crystal, symmetry, theory, result
CaSnO3, No. 12, AK13, mean electronic dielectric constant ε_∞ 3.340; static refractive index n(0) averaged over directions 1.828
Pb5C3Ge2, No. 119, PET-OMat-S (machine-learned potential), formation enthalpy 1.05 eV atom⁻¹
Zn3Al, No. 194, r2SCAN meta-GGA, lattice parameter a 5.418 angstrom; lattice constant c 4.687 angstrom; density 6.218 g/cm³; average nearest-neighbor distance ⟨d_NN⟩ 2.703 angstrom
Li2SrPbBi2, P-3m1, r2SCAN meta-GGA, hole eff. mass (directional harmonic avg.) 0.195 m_e; median optical transition energy 1.808 eV